Computed values

According to r2SCAN, a (0 0 1)-oriented surface of Na16Al8Ta5Nb3O40 (space group P1) has a γ_surf of 1.34 J m-2.
At the r2SCAN+rVV10 level, the (130) surface of (SF3)(BF4) (space group Cmc21) shows a γ_surf of 0.18 J m-2.
At the r2SCAN level, the (01-12) surface of YAu8Sc7S16 (space group R-3m) shows a γ_surf of 0.46 J m-2.
At the r2SCAN+rVV10 level, a (1 0 0)-oriented surface of NbSeBr3 (space group P2/c) shows a γ_surf of 0.14 J m-2.
At the r2SCAN+rVV10 level, a (0 0 1)-oriented surface of RbAgCdTe2 (space group I-4m2) (remark: may be polar) shows a γ_surf of 0.67 J m-2.
At the r2SCAN+rVV10 level, the (0001) surface of Ta2NiS6 (space group P-3m1) shows a γ_surf of 0.19 J m-2.
At the r2SCAN level, a (1 1 0)-oriented surface of KTlZnSiTe4 (space group I222) (remark: may be polar) shows a γ_surf of 0.56 J m-2.
According to r2SCAN+rVV10, a (11-20)-oriented surface of TlCu3In6GeSe13 (space group R3) (remark: may be polar) has a γ_surf of 0.53 J m-2.
At the r2SCAN level, a (1 1 0)-oriented surface of Li5Cd4SnSb3 (space group P-42m) shows a γ_surf of 0.45 J m-2.
At the r2SCAN level, the (11-20) surface of Mn3CoNi2 (space group P-3m1) shows a γ_surf of 2.38 J m-2.
At the r2SCAN level, the (001) surface of Re4Al3 (space group I4/mmm) shows a γ_surf of 1.78 J m-2.
At the r2SCAN level, a (4 1 1)-oriented surface of La6Ni6P16S (space group I-43m) (spin-paired calculation) shows a γ_surf of 1.21 J m-2.